| Compound | Symmetry | Theory | Average interband ε₂ between 800 and 2500 nm |
|---|---|---|---|
| Pt6Ge2Si | P-62m | r2SCAN | 18 |
| Zr₃SnC | No. 63 | r2SCAN | 22 |
| DyPtSi | No. 62 | r2SCAN | 22 |
| TiZn | No. 123 | r2SCAN | 22 |
| ZrNbAl2 | Pnma | r2SCAN | 37 |
| NiIr₃ | No. 123 | r2SCAN | 82 |
| Ba2In3Ga | Cm | r2SCAN | 26 |
| SrNiCuAl₅ | No. 44 | r2SCAN | 26 |
| ScAl₂Sn | No. 139 | r2SCAN | 31 |
| CaIrP | No. 26 | r2SCAN | 19 |
| Ruddlesden–Popper Na₂Eu₂Ti₃O₁₀ | - | r2SCAN | 2.8 |
| Y₂NbIr₄Si₃ | No. 115 | r2SCAN | 25 |